Computed values

| Formula | Symmetry | System | Method | Remark | Volume [Å³ per atom] |
|---|---|---|---|---|---|
| PuIr2Si2 | P4/nmm | +0.75% uniaxial strain along [110] | r2SCAN meta-GGA | not the ground state | 16.9 |